Calculated properties

| Crystal | Space group | Theory | Result |
|---|---|---|---|
| Ta₅Nb₂V | Pbam | r²SCAN | states at the Fermi level per eV per atom of its element (Ta 5d) 1.01; states at the Fermi level per eV per atom of its element (Nb 4d) 0.94; states at the Fermi level per eV per atom of its element (V 3d) 0.98 |
| Ce₅Sb₃ | P6₃/mcm | r²SCAN+rVV10 | states at Fermi level with spin-orbit coupling 0.62 per eV per atom |
| (NH4)2(N2H6)(SO4)2 | P-1 | r²SCAN+rVV10 | mean electron mass 0.58 electron masses |
| Co7O2(AsO6)(AsO4) | Imma | r²SCAN+U | mean Bader charge (Co) 1.39 e; mean Bader charge (As) 2.81 e; mean Bader charge (O) -1.28 e |